## La3Ge7 (Cmmm)
r2SCAN results
NN Ge–Ge separation: 2.58 Å
dNN(La–Ge): 3.00 Å

## HgInAlTe4 (I-4)
r2SCAN+rVV10 results
dNN(Al–Te): 2.63 Å
dNN(In–Te): 2.81 Å
dNN(Hg–Te): 2.84 Å

## SrAuZnSi2 (I-4m2)
r2SCAN results
NN Si–Si separation: 2.38 Å
dNN(Au–Si): 2.57 Å
dNN(Zn–Si): 2.57 Å
dNN(Sr–Si): 3.27 Å

## LiGd(CO3)2 (C2/c)
r2SCAN results
dNN(C–O): 1.27 Å
dNN(Li–O): 1.85 Å
dNN(Gd–O): 2.40 Å

## SrAg6Sn6 (Immm)
r2SCAN results
NN Sn–Sn separation: 2.92 Å
dNN(Ag–Sn): 2.94 Å
dNN(Sr–Sn): 3.36 Å

## C16H16O7 (Fdd2)
r2SCAN+rVV10 results
dNN(C–H): 1.08 Å
dNN(C–O): 1.37 Å

## CoPd9Pt2 (P4/mmm)
r2SCAN results
dNN(Co–Pd): 2.71 Å
NN Pd–Pd separation: 2.71 Å
dNN(Pd–Pt): 2.75 Å

## TiNi5Al4 (P4/mmm)
r2SCAN results
dNN(Ni–Al): 2.46 Å
dNN(Ti–Ni): 2.63 Å

## Ba5P2OSe (Cmc21)
r2SCAN+rVV10 results
dNN(Ba–O): 2.43 Å
dNN(Ba–P): 3.22 Å
dNN(Ba–Se): 3.23 Å

## CsGaAl2I8 (R-3)
r2SCAN+rVV10 results
dNN(Al–I): 2.54 Å
dNN(Ga–I): 3.26 Å
dNN(Cs–I): 4.10 Å

## Ti2WGe2 (P4/mbm)
r2SCAN results
NN Ge–Ge separation: 2.49 Å
dNN(Ti–Ge): 2.55 Å
dNN(W–Ge): 2.59 Å

## V2O2F3 (P-1)
r2SCAN+U results
dNN(V–O): 1.75 Å
dNN(V–F): 1.92 Å